DFT results

r2SCAN predicts that intermetallic Th3Ru (Cmcm) has a total magnetic moment per atom of 0.00 Bohr magnetons per atom.
PBEsol gives intermetallic BaPt2Cd2 (I4/mmm) a total magnetic moment per atom of 0.00 Bohr magnetons per atom.